Computed values

Co5Al3 (space group Cmmm) by PBEsol => shear modulus 81 GPa, Young's modulus 214 GPa
Ba4InO (space group Cmcm) by rev-vdW-DF2 => barrier to sliding 3.16 meV/Å², barrier to sliding, at the harder gap if there are two 3.16 meV/Å²